Computed values

tantalum monoboride (001)/In5Cl9(10-11) junction by r²SCAN+rVV10 (remark: this method failed a lab check: work of separation) -> W_sep 1.44 J/m2
barium hydride chloride (001)/Sr3SiO(010) junction by r²SCAN+rVV10 -> W_sep 0.53 J/m2, shortest film–substrate distance 2.48 Å, interface dipole potential step ΔV -0.31 eV
ScPt(110)/tungsten disilicide (001) junction by r²SCAN+rVV10 -> W_sep 3.44 J/m2, shortest film–substrate distance 2.40 Å, ΔΦ (ScPt relative to WSi2) -0.89 eV
rubidium hexachlorotellurate (100)/strontium peroxide (001) junction by r²SCAN+rVV10 -> W_sep 0.19 J/m2, shortest film–substrate distance 3.10 Å, interface dipole potential step ΔV -0.32 eV